Q: What does DFT-LDA give for Ru at the Cd position in tetragonal copper cadmium germanium selenide (1 in 4) (remark: doubtful: it includes the strain energy of another functional's geometry)?
A: The substitution energy E$_{sub}$ is 2.13 eV.

Task: estimate the DFT-LDA result for orthorhombic NiMg$_{2}$O$_{4}$ (space group Cmmm).
Answer: atomic volume 9.8 Å³ per atom

Q: What does r2SCAN meta-GGA give for a neutral Sn vacancy (site 2 of 3) in Ba2Au3Sn4Ge (space group P-4m2) (30-atom cell)?
A: The density of states within about 0.4 eV of the Fermi energy is 0.376 states/eV per atom.

Task: estimate the r2SCAN meta-GGA result for monoclinic SnPb$_{5}$S$_{6}$ (space group C2/m).
Answer: shortest interatomic distance 2.930 Å

Q: What does N12-SX give for orthorhombic Al$_{2}$GaPSb$_{2}$ (space group Imm2)?
A: The calculated E$_{g}$ is 1.22 eV.

Task: estimate the r2SCAN meta-GGA result for cubic PbSnNb$_{6}$ (space group Pm$\bar{3}$).
Answer: ρ 9.707 g/cm^3, mean distance to the closest neighbouring atom 2.702 Å, lattice constant a 5.326 Å, mean interatomic distance between tin and its 12 nearest neighbouring atoms 2.966 Å and mean interatomic distance between lead and its 12 nearest neighbouring atoms 2.990 Å

Q: What does PET-OMAD-S (machine-learned potential) give for a neutral N vacancy (next to 4 Hf and 2 Ti) in orthorhombic TiHf$_{3}$N$_{2}$ (space group Amm2) (24-atom cell, from the pure elements)?
A: The ΔE$_{f}$ is 4.39 eV.

Task: estimate the DFT (PBEsol) result for monoclinic Hg$_{6}$CdZnS$_{4}$Te$_{2}$Se$_{2}$ (space group Cm).
Answer: atomic volume 27.6 Å³ per atom

Task: estimate the r2SCAN+D4 result for monoclinic Bi$_{5}$SbTe$_{9}$ (space group Cm).
Answer: electron effective mass 0.12 m_e

Task: estimate the r2SCAN meta-GGA result for Sc at the Ta position in tetragonal TaO$_{2}$ (tantalum dioxide) (space group I4$_{1}$/a) (1 in 8).
Answer: substitution energy E$_{sub}$ -2.94 eV

Q: What does HSE06 hybrid DFT give for Ba at the Ra position in cubic LuRa$_{2}$SbO$_{6}$ (space group Fm$\bar{3}$m) (7.14% Ba)?
A: The calculated widest DOS gap near the Fermi level E$_{F}$ is 5.139 eV and the calculated gap between the highest occupied and lowest unoccupied levels is 5.139 eV.

Task: estimate the r2SCAN meta-GGA result for a (001) film of Ti2Co (about 10 Å thick ({100} on the underlying cubic axes)) (remark: doubtful).
Answer: electron work function 3.79 eV

Task: estimate the optB88-vdW result for a neutral Se vacancy (site 1 of 7) in rhombohedral HgCd$_{6}$Se$_{7}$ (space group R3m) (42-atom cell).
Answer: calculated widest DOS gap near the Fermi level E$_{F}$ 0.471 eV and calculated gap between the highest occupied and lowest unoccupied levels 0.471 eV

Task: estimate the HSE06 hybrid DFT result for tetragonal Al$_{5}$Co$_{2}$Ti (space group I4/mmm).
Answer: density of states within about 0.4 eV of the Fermi energy 0.267 states/eV per atom

Task: estimate the r2SCAN+rVV10 result for the (11-20) surface of RbMgCrF6 (space group P312) (10.5 Å film).
Answer: largest atomic spin magnetic moment 2.549 Bohr magnetons

Q: What does r2SCAN+SOC give for monoclinic In$_{2}$Ti$_{7}$ScC$_{4}$P$_{2}$ (space group Cm) (close pair) (remark: doubtful: it includes the strain energy of another functional's geometry)?
A: The binding energy E$_{b}$ of the defect pair (negative for attraction) is 0.214 eV.

Task: estimate the DFT (PBEsol) result for tetragonal AlCu$_{3}$Ni$_{4}$ (space group I4/mmm).
Answer: c$_{33}$ 223.0 GPa, c$_{44}$ 131.9 GPa, Poisson's ratio (Hill) 0.332, longitudinal wave velocity of the polycrystalline aggregate 5.840 km s⁻¹, speed of sound (shear waves, polycrystal) 2.932 km s⁻¹ and Debye temperature (elastic) 440.5 K

Q: What does DFT-LDA give for an ultrathin sheet of monoclinic V$_{2}$MgCl$_{6}$ (space group C2/m) (1 layer) (remark: not the ground state)?
A: The total magnetic moment per atom is 0.67 μB/atom.

Task: estimate the r2SCAN meta-GGA result for MgSc5Se6 (space group C2/m).
Answer: density of states within about 0.4 eV of the Fermi energy 0.547 states/eV per atom

Task: estimate the HSE06 hybrid DFT result for hexagonal Al$_{3}$NiCuIrY$_{3}$ (space group P$\bar{6}$).
Answer: calculated E$_{g}$ 0.00 eV

Q: What does PET-MAD-S 1.6 (machine-learned potential) give for the (001) surface plane of orthorhombic Ru$_{6}$NbTi$_{5}$ (space group Immm) (6.5 Å film)?
A: The surface formation energy is 2.77 J/m2.

Q: What does rMS-RPBEl give for the (100) surface plane of orthorhombic PdCs$_{2}$Te$_{2}$ (space group Immm) (8.1 Å film)?
A: The electron affinity is 2.03 eV.

Task: estimate the r2SCAN meta-GGA result for the (100) surface plane of monoclinic Sr$_{2}$SiO$_{4}$ (strontium orthosilicate) (space group P2$_{1}$/m) (10.4 Å film).
Answer: surface formation energy 0.74 J/m2

Task: estimate the r2SCAN meta-GGA result for Si3C (space group P-6m2).
Answer: density of states within about 0.4 eV of the Fermi energy 0.130 states/eV per atom

Task: estimate the r2SCAN+SOC result for monoclinic Sn$_{3}$Y$_{9}$PTe$_{5}$ (space group C2) (far pair).
Answer: density of states within about 0.4 eV of the Fermi energy 0.264 states/eV per atom

Q: What does HSE06+D3 give for a sheet of CuAsF5 (space group C2/c) (1 layer) (remark: not the ground state)?
A: The calculated E$_{g}$ is 3.75 eV.

Task: estimate the TM result for Mn3Co4Pt (space group P-4m2) (remark: doubtful).
Answer: density of states within about 0.4 eV of the Fermi energy 1.057 states/eV per atom, spin polarization near the Fermi level 11.65 % and largest atomic spin magnetic moment 3.466 Bohr magnetons

Q: What does DFT (PBEsol) give for trigonal Ni$_{3}$Co$_{8}$Fe (space group P$\bar{3}$1m)?
A: The bulk elastic modulus is 235 GPa.

Q: What does DFT (PBEsol) give for RuPtAl4 (space group R-3m)?
A: The density of states within about 0.4 eV of the Fermi energy is 0.449 states/eV per atom.

Task: estimate the MACE-MPA-0+D3(BJ) (machine-learned potential) result for monoclinic NbCl$_{3}$Br (space group C2/m).
Answer: bulk elastic modulus 13 GPa

Task: estimate the rev-vdW-DF2 result for vanadium at the Mo position (next to 8 W) in orthorhombic Mo$_{4}$W$_{3}$Ta (space group Pmmm) (1 in 16).
Answer: density of states within about 0.4 eV of the Fermi energy 0.480 states/eV per atom

Task: estimate the MACE-MPA-0 (machine-learned potential) result for the (110) surface of InGa2Sb3 (space group Cmc21) (13.0 Å film).
Answer: surface formation energy 0.38 J/m2